Within r2SCAN+rVV10 shifted to the HSE06 gap, CrInSe3 (space group #11) is found to have a refractive index at 27° from [001] at a wavelength of 589 nm of 3.69, a refractive index for 589 nm light polarised parallel to the b-axis of 4.17 and a refractive index n at 28° from [100] (λ = 589 nm) of 4.11. Within r2SCAN+rVV10, cubic Cs3Sb (space group #225) is found to have a bulk modulus of 13 GPa. Within r2SCAN, Ca2PtP (space group Amm2) is found to have a closest Pt–P contact distance of 2.40 Å, a closest Ca–P contact distance of 2.90 Å and a closest Ca–Pt contact distance of 2.91 Å. Within r2SCAN, LaScGe3 (space group P63/mmc) is found to have a ⟨ε2^inter⟩ (800–2500 nm) of 23. Cu2Pd9Zr (space group #123) was studied in r2SCAN, where its average net Bader charge per Zr atom equals 1.84 e, its average net Bader charge per Pd atom equals -0.27 e and its average net Bader charge per Cu atom equals 0.30 e. Within r2SCAN+rVV10, K3YAc2S6 (space group C2/m) is found to have a Vzz at the Y nucleus of 1.25 ×10²¹ V/m², an EFG asymmetry (Y) of 0.26, a Vzz at the Ac nucleus of 16.1 ×10²¹ V/m² and an EFG asymmetry (Ac) of 0.03. Within r2SCAN+rVV10, Cl3NbO (space group #136) is found to have a ρ of 3.17 g/cm^3. Measurements on it find a density of 3.05 g/cm³. Within r2SCAN, NiSiAsP2 (space group Cm) is found to have a per-atom electron population of the occupied As(4p) states of 3.4, a mean energy of the filled arsenic 4p states measured from the Fermi level of -4.68 eV, a per-atom electron population of the occupied P(3p) states of 3.5 and a mean energy of the filled phosphorus 3p states measured from the Fermi level of -4.72 eV.